a learned potential, quasi-harmonic to first order, on a structure that the potential relaxed and DFT didn't predicts that double perovskite LiBa2ReO6 has an average linear thermal expansion coefficient at 300 K (machine-learning potential) of 16.9 10⁻⁶/K, a linear thermal expansivity α averaged over 300–1000 K with a machine-learned force field of 18.3 10⁻⁶/K, an average Grüneisen parameter at 300 K from a machine-learning potential of 1.97, a thermal pressure coefficient αK_T at 300 K (MLIP) of 4.90 MPa/K, a MLIP-predicted coefficient of thermal expansion α_a at 300 K of 16.9 10⁻⁶/K and a MLIP-predicted axial thermal expansion coefficient α_b at 300 K of 16.9 10⁻⁶/K.

r2SCAN+U gives BaSr2Y2Cu2PtO10 in C2/m an incompressibility of 119 GPa.

r2SCAN+rVV10 gives the (041) ZrBi surface in Cmcm a γ_surf of 1.10 J m-2.

ensemble Monte Carlo (on r2SCAN's valleys corrected by HSE06) predicts that chalcopyrite CdGeP2 in I-42d has a (v_peak − v_d(2E_peak))/v_peak for electrons of 32 %, an electron v_d,max of 1.665 10⁷ cm/s, a field required for 90% of maximum electron velocity of 5.7 kV/cm, a Monte Carlo electron mobility along the field of 3800 cm²/(V s), a field strength at which the electron drift velocity v_d peaks of 8.1 kV/cm and an average carrier energy for electrons under a 100 kV/cm applied field of 0.395 eV.

HSE06 gives In2Ti2O7 in C2/m a computed electronic band gap of 4.88 eV.

r2SCAN+rVV10 gives CsAlS2 in C2/c an E_form of -1.56 eV per atom.

HSE06 gives CuGa2AsTe2 in I-4m2 a computed electronic band gap of 0.85 eV.

r²SCAN gives ZnSc2S4 thiospinel an ε(0) of 15.4.

r²SCAN predicts that Rb3AuSi4 in Pmmn has an E_form of -0.21 eV per atom.

r²SCAN gives Sr6YAl(BO3)6 in R-3 a phononic thermal conductivity κ_ph parallel to the crystallographic a axis at 300 K from the BTE at the r2SCAN level of 2.30 W/(m·K), a b-axis κ_l at T = 300 K obtained by solving the BTE with the r²SCAN functional of 2.30 W/(m·K), a c-axis lattice thermal conductivity at 300 K from the Boltzmann transport equation with r2SCAN of 2.57 W/(m·K), a phonon mean-free-path at a normalised accumulated thermal conductivity of 0.5 at 300 K (Peierls–Boltzmann equation, r²SCAN) of 24.4 nm, an isotope-pure κ_ph at T = 300 K, averaged over directions (BTE, r2SCAN) of 2.41 W/(m·K) and a τ_4ph⁻¹/τ_tot⁻¹ for heat-carrying modes (r2SCAN-BTE, T = 300 K) of 8.8 %.

HSE06 predicts that TlFeMo2O8 in P-3m1 has an E_form of -1.80 eV per atom.

r²SCAN gives Li2CeN2 in P-3m1 a phononic thermal conductivity κ_ph parallel to the crystallographic a axis at 300 K from the BTE at the r2SCAN level of 8.52 W/(m·K), a b-axis κ_l at T = 300 K obtained by solving the BTE with the r²SCAN functional of 8.52 W/(m·K), a c-axis lattice thermal conductivity at 300 K from the Boltzmann transport equation with r2SCAN of 5.74 W/(m·K), a phonon mean-free-path at a normalised accumulated thermal conductivity of 0.5 at 300 K (Peierls–Boltzmann equation, r²SCAN) of 31.6 nm, an isotope-pure κ_ph at T = 300 K, averaged over directions (BTE, r2SCAN) of 7.62 W/(m·K) and a τ_4ph⁻¹/τ_tot⁻¹ for heat-carrying modes (r2SCAN-BTE, T = 300 K) of 8.0 %.

r²SCAN gives SrTa2O6 in Pnma an E_form of -3.30 eV per atom.

r²SCAN gives MgRu2Si2 in I4/mmm a mass density of 5.99 g/cm³, a formation energy ΔE_cp relative to the most competing phases of 33 meV/atom, an energy of cohesion of 5.27 eV per atom and a total density of states (TDOS) at E_F of 0.19 per eV per atom.

r²SCAN predicts that AlGeTe in R-3m has a V/N of 29.1 A^3/atom.

Boltzmann equation in the hybrid HSE06 gives NaGd2Se3 in Immm a coherence (tunnelling) conductivity normalised to total κ_L at 300 K (HSE06 + BTE) of 0.99 % and an average phonon linewidth as a percentage of frequency at 300 K from a BTE calculation at the HSE06 level of 1.90 %.